Compound  Space group  System  Functional  Strain energy per atom [meV atom⁻¹]  avg. in-plane stress (+ = tension) [GPa]
ordered ZnS0.5Se0.5  P3m1  -0.75% biaxial strain in the (0001) plane  PET-MAD-S 1.6 (machine-learned potential)  1.017  -1.034